Formula & Symmetry & Functional & Result \\
\hline
Co5Ge7 & I4mm & DFT-r2SCAN & plasma frequency 2.50 eV; √⟨v_F²⟩ 3.42 ×10⁵ m/s; ρλ 27.5 ×10⁻¹⁶ Ω m²; minimum plasma frequency 1.93 eV; plasma frequency along the direction where it is highest 2.74 eV; ρλ product along the best axis 22.7 ×10⁻¹⁶ Ω m² \\
CaAg4In8 & I4/mmm & DFT-r2SCAN & plasma frequency 5.21 eV; √⟨v_F²⟩ 8.71 ×10⁵ m/s; ρλ 17.1 ×10⁻¹⁶ Ω m²; minimum plasma frequency 5.20 eV; plasma frequency along the direction where it is highest 5.23 eV; ρλ product along the best axis 16.5 ×10⁻¹⁶ Ω m² \\
InPd$_4$Sr$_2$Si$_3$ & P-4m2 & DFT-r2SCAN & plasma frequency 4.61 eV; √⟨v_F²⟩ 5.60 ×10⁵ m/s; ρλ 13.6 ×10⁻¹⁶ Ω m²; minimum plasma frequency 3.68 eV; plasma frequency along the direction where it is highest 5.01 eV; ρλ product along the best axis 11.1 ×10⁻¹⁶ Ω m² \\
Al$_8$Mg$_3$Sr$_3$ & Immm & DFT-r2SCAN & plasma frequency 3.37 eV; √⟨v_F²⟩ 6.02 ×10⁵ m/s; ρλ 28.9 ×10⁻¹⁶ Ω m²; minimum plasma frequency 2.49 eV; plasma frequency along the direction where it is highest 3.91 eV; ρλ product along the best axis 23.4 ×10⁻¹⁶ Ω m² \\
Y5RuRh2 & Pbam & DFT-r2SCAN & plasma frequency 2.27 eV; √⟨v_F²⟩ 2.80 ×10⁵ m/s; ρλ 28.8 ×10⁻¹⁶ Ω m²; minimum plasma frequency 2.20 eV; plasma frequency along the direction where it is highest 2.35 eV; ρλ product along the best axis 27.9 ×10⁻¹⁶ Ω m² \\
Zr$_2$HfSrN$_4$ & R3m & DFT-r2SCAN & plasma frequency 4.62 eV; √⟨v_F²⟩ 6.93 ×10⁵ m/s; ρλ 16.9 ×10⁻¹⁶ Ω m²; minimum plasma frequency 3.88 eV; plasma frequency along the direction where it is highest 4.95 eV; ρλ product along the best axis 14.2 ×10⁻¹⁶ Ω m² \\
Pt$_8$NbTa$_2$ & C2/m & DFT-r2SCAN & plasma frequency 2.56 eV; √⟨v_F²⟩ 3.22 ×10⁵ m/s; ρλ 26.6 ×10⁻¹⁶ Ω m²; minimum plasma frequency 2.13 eV; plasma frequency along the direction where it is highest 3.23 eV; ρλ product along the best axis 16.9 ×10⁻¹⁶ Ω m² \\
Ni$_5$ZrP$_2$ & Immm & DFT-r2SCAN & plasma frequency 3.18 eV; √⟨v_F²⟩ 2.52 ×10⁵ m/s; ρλ 13.4 ×10⁻¹⁶ Ω m²; minimum plasma frequency 2.95 eV; plasma frequency along the direction where it is highest 3.32 eV; ρλ product along the best axis 12.5 ×10⁻¹⁶ Ω m² \\
Rh$_3$Ni$_3$Fe$_2$ & Pmmm & DFT-r2SCAN & plasma frequency 5.14 eV; √⟨v_F²⟩ 4.40 ×10⁵ m/s; ρλ 9.54 ×10⁻¹⁶ Ω m²; minimum plasma frequency 4.77 eV; plasma frequency along the direction where it is highest 5.45 eV; ρλ product along the best axis 8.30 ×10⁻¹⁶ Ω m² \\
SrPdAuGa2 & P4/nmm & DFT-r2SCAN & plasma frequency 5.11 eV; √⟨v_F²⟩ 6.49 ×10⁵ m/s; ρλ 12.9 ×10⁻¹⁶ Ω m²; minimum plasma frequency 4.27 eV; plasma frequency along the direction where it is highest 5.49 eV; ρλ product along the best axis 10.9 ×10⁻¹⁶ Ω m² \\
Sn$_2$ZnAgSr & I-4m2 & DFT-r2SCAN & plasma frequency 4.54 eV; √⟨v_F²⟩ 9.48 ×10⁵ m/s; ρλ 23.1 ×10⁻¹⁶ Ω m²; minimum plasma frequency 3.81 eV; plasma frequency along the direction where it is highest 4.86 eV; ρλ product along the best axis 20.5 ×10⁻¹⁶ Ω m² \\
SrPdPt2Ga4 & R-3m & DFT-r2SCAN & plasma frequency 5.07 eV; √⟨v_F²⟩ 7.87 ×10⁵ m/s; ρλ 16.5 ×10⁻¹⁶ Ω m²; minimum plasma frequency 2.38 eV; plasma frequency along the direction where it is highest 5.97 eV; ρλ product along the best axis 12.2 ×10⁻¹⁶ Ω m² \\
Co$_4$MgY & F-43m & DFT-r2SCAN & plasma frequency 4.10 eV; √⟨v_F²⟩ 2.90 ×10⁵ m/s; ρλ 10.3 ×10⁻¹⁶ Ω m²; spin polarization P of the electric current 31 % \\
RhBaGe$_3$ & I4mm & DFT-r2SCAN & plasma frequency 3.96 eV; √⟨v_F²⟩ 6.07 ×10⁵ m/s; ρλ 20.3 ×10⁻¹⁶ Ω m²; minimum plasma frequency 3.81 eV; plasma frequency along the direction where it is highest 4.25 eV; ρλ product along the best axis 16.6 ×10⁻¹⁶ Ω m² \\
Y$_6$Ge$_2$Te$_3$Se & C2/m & r2SCAN+rVV10 & plasma frequency 3.50 eV; √⟨v_F²⟩ 6.26 ×10⁵ m/s; ρλ 26.0 ×10⁻¹⁶ Ω m²; minimum plasma frequency 3.00 eV; plasma frequency along the direction where it is highest 3.86 eV; ρλ product along the best axis 21.8 ×10⁻¹⁶ Ω m² \\
K$_3$Rb$_2$TeO$_6$ & C2/m & DFT-r2SCAN & plasma frequency 0.58 eV; √⟨v_F²⟩ 0.53 ×10⁵ m/s; ρλ 81.5 ×10⁻¹⁶ Ω m²; minimum plasma frequency 0.40 eV; plasma frequency along the direction where it is highest 0.71 eV; ρλ product along the best axis 57.5 ×10⁻¹⁶ Ω m² \\